Simulation summary

Within r²SCAN-D4//ωB97X-D3(BJ), the gas-phase dissociative electron attachment e⁻ + Sn(allyl)2 → Sn(allyl) + allyl⁻ (remark: not checked against measurements) is found to have a thermochemical threshold at 0 K of 1.23 eV.